ordered Hf0.5Ti0.5O2 in No. 8 / PBE0 / calculated widest gap near the Fermi level 5.377 eV / calculated gap between filled and empty levels 5.377 eV; vs experiment: Hf0.5Ti0.5O2 (orthorhombic, Pbcn): optical gap 3.42 eV (film, annealed, indirect allowed transition, XPS Hf:Ti 0.38:0.62, optical absorption)
α-quartz SiO2 / GW (G0W0 from PBEsol) / calculated band gap 8.83 eV; vs experiment: band gap 9.0 eV (quartz, approximate)
In2Ga2SSe3 in P3m1, Cd substituting for Ga (site 2 of 2), 1 in 8 / PBE+D3(BJ) / substitution energy 0.84 eV
Cd2Al3InO8 in No. 166 / MACE-MPA-0 (machine-learned potential) / formation energy -2.31 eV/atom